According to BLYP, WNbTiN₃ in #8 (remark: doubtful: it includes the strain energy of another functional's geometry) has an E_f of -0.91 eV/atom.

According to rev-vdW-DF2, Zr4CoPd in P4/mmm (remark: doubtful: it includes the strain energy of another functional's geometry) has an E_f of -0.35 eV/atom.

According to optB88-vdW, PtLaP in #109 has an E_f of -1.42 eV/atom.

At the optB86b-vdW level, IrFe₄ in #87 (remark: doubtful: it includes the strain energy of another functional's geometry) shows an E_f of -0.01 eV/atom.